First-principles data

The (100) surface plane of Ba₄PI₅ in No. 12 (film thickness 10.1 Å) was studied in r²SCAN+rVV10, where its EA equals 2.75 eV.
The (100) surface plane of Rh₂ZnIn₂ in No. 127 (film thickness 6.5 Å) was studied in r²SCAN+SOC, where its computed E_gap equals 0.00 eV.
Pt substituting for Pd (site 4 of 5) in MnPd14Cu in P4/mmm (1 in 28) was studied in DFT (r2SCAN), where its lattice parameter a equals 5.491 Å, its lattice parameter c equals 7.817 Å, its average nearest-neighbor distance at the 12-coordinate dopant site equals 2.729 Å and its relative variation of the volume per atom equals 0.051 %.
Within DFT (r2SCAN), a neutral Sr vacancy in SrCu3O4 in Cmmm (32-atom cell, from the pure elements) (remark: doubtful) is found to have a formation energy of 7.21 eV.
Within TPSSh, a neutral O vacancy (site 2 of 3) in Sr3Mn2O7 in I4/mmm (48-atom cell) (remark: not the ground state) is found to have a computed largest spacing between adjacent energy levels near the Fermi level of 0.354 eV, a computed highest occupied to lowest unoccupied eigenvalue gap of 0.000 eV, a total spin moment m_s of the cell of 26 Bohr magnetons and a maximum site-projected spin moment of 3.329 Bohr magnetons.
CsTaAsPO₈ in No. 8 was studied in DFT (r2SCAN) (remark: doubtful: two programs disagree under PBEsol), where its electron effective mass equals 1.74 m₀.
Within DFT (PBEsol), K₂LaO₆At in No. 225 (remark: without LO-TO splitting) is found to have a highest-frequency Γ mode without LO–TO splitting of 694 cm-1.
Within DFT-LDA, Si-site Bi (site 2 of 5) in Si₄C in No. 44 (1 out of 40) is found to have a density of states within about 0.4 eV of the Fermi energy of 0.110 states/eV per atom.
The (10-11) surface of Pt2Sn3 in R-3c (11.1 Å film) was studied in DFT (r2SCAN), where its average distance from each atom to its closest neighbor equals 2.622 Å, its film thickness (nucleus to nucleus) equals 9.688 Å and its separation of the closest pair of atoms equals 2.599 Å.
Within SevenNet-0 (machine-learned potential), Fe₃Pt₄Ni₄ in No. 71 (remark: doubtful: it relaxed to a cell whose proportions differ from the given one's by over 8%) is found to have a volume per atom of 13.1 Å³ per atom.
Within r²SCAN+rVV10, Cl-site Br in teepleite (Na₂H₄BO₄Cl) (1 out of 4) is found to have a substitutional energy of 0.51 eV.
Within LC-ωPBE, Mg₈N₄HF₃ in No. 166 (remark: doubtful: it includes the strain energy of another functional's geometry) is found to have a ΔH_mix relative to Mg₂NF (Fd3̄m) and Mg₂NH (Fd3̄m) of 2.221 meV atom⁻¹.
Within DFT (PBEsol), the (001) surface of Fe2Al3 in I4/mmm (21.4 Å film) is found to have a specific surface energy of 1.26 J/m².
S-site Cl in Ti₅S₄ in No. 87 (1 out of 12) was studied in DFT (r2SCAN), where its density of states within about 0.4 eV of the Fermi energy equals 0.689 states/eV per atom.
Within BLYP, a (10-10) film of PtAg5 (about 13 Å thick ({11-20} on the underlying hexagonal axes)) is found to have a computed E_gap of 0.00 eV.
Within PET-OMat-S (machine-learned potential), the (010) surface of Ba2PtSi in Amm2 (7.5 Å film) is found to have a specific surface energy of 0.55 J/m².
Within DFT (PBEsol), the (100) surface plane of Fe₄CoPdNi₂ in No. 107 (film thickness 5.4 Å) is found to have a net magnetic moment μ of 1.86 μB per atom.
Within r²SCAN+SOC, a neutral In-on-Sb antisite in In₃SbSe₂ in No. 139 (30 atoms per supercell, pure elements as reference) is found to have a formation energy of 0.38 eV.
The (001) surface of Ti2As in Pnma (8.1 Å film) was studied in hybrid DFT (HSE06) (remark: doubtful: it includes the strain energy of another functional's geometry), where its specific surface energy equals 1.85 J/m².
Within DFT (PBEsol), Ru-site Mn in ScHfRuNi in No. 216 (1 out of 8) is found to have a density of states within about 0.4 eV of the Fermi energy of 0.649 states/eV per atom.
Y₃ScGeBiTe₂ in No. 6 was studied in PET-MAD-S 1.6 (machine-learned potential), where its volume per atom equals 28.3 Å³ per atom.
Within DFT (PBEsol), Pt substituting for Au in L12 AuCu3 in Pm-3m (1 in 8) (remark: doubtful) is found to have a substitutional energy of -0.59 eV.
Within BLYP, the (100) surface plane of Co₈Al in No. 139 (film thickness 11.1 Å) (remark: doubtful: it includes the strain energy of another functional's geometry) is found to have a specific surface energy of 2.28 J/m².
Hf₂CrMn₃ in No. 166 was studied in PBEsol+DMFT, where its max. long-lived d moment (PM state) equals 1.154 Bohr magnetons and its max. d-shell μ_inst equals 2.389 Bohr magnetons.